Calculated properties

Ti(cyclo[CCHCHCHCH]) adsorbed on Si-terminated C54-TiSi2(111) by rev-vdW-DF2 -> minimum bond length from adsorbed-species titanium to surface silicon 2.55 Å, shortest Ti(adsorbate)–Ti(surface) bond length 2.70 Å, minimum bond length from adsorbed-species carbon to surface silicon 1.89 Å, longest Ti-C bond length in the adsorbate 2.38 Å, maximum C-C bond length within the adsorbate 1.44 Å